Simulation summary

Zn4Ge4Te3Se in P3m1 by PBEsol (remark: doubtful: the cell and its end members may not have kept one structure) => mixing energy relative to ZnGeTe and ZnGeSe in the P3m1 structure 7.825 meV/atom